Calculated properties

Formula, System, Method, Remark, Initial-state ΔBE(O 1s) vs. the O mean in the defect-free film [eV], "Initial-state contribution to the O 1s binding energy shift, referenced to the same atom with no defect present [eV]"
a-Ga₂O₃, "O atom (bonded to 3 Ga; 2.70 Å from the defect) at interstitial H (charge +1; as a hydroxyl; nearest metals Ga at 2.4 Å, Ga at 2.5 Å, Ga at 2.5 Å, Ga at 2.6 Å and Ga at 3.0 Å)", r2SCAN, "not checked against measurements; a learned potential made the glass; without the cell's charged background, about 0.2 eV higher per unit of positive charge; with the core hole its sign may differ", 0.34, 0.15
amorphous In-Zn-O with In:Zn = 1:2, "O atom (bonded to 2 In and 2 Zn; 2.61 Å from the defect) at interstitial H (charge -1; as H on metal; nearest metals Zn at 1.6 Å, In at 2.2 Å, Zn at 2.4 Å, In at 3.1 Å and Zn at 3.1 Å)", r2SCAN, "not checked against measurements; a learned potential made the glass; usually not the lowest form at this charge; without the cell's charged background, about 0.2 eV higher per unit of positive charge; with the core hole its sign may differ", 0.10, 0.22